First-principles data

* defect chalcopyrite Ga2CdTe4: DD-r2SCANH with spin-orbit coupling computed band gap 1.69 eV
* Zn2CaLiGe2 in P-3m1: DFT-r2SCAN computed band gap 0.00 eV
* Tl2Te5O13 in P-1: DFT-HSE06 computed band gap 3.10 eV
* CaLiP in Pnma: DFT-HSE06 computed band gap 2.00 eV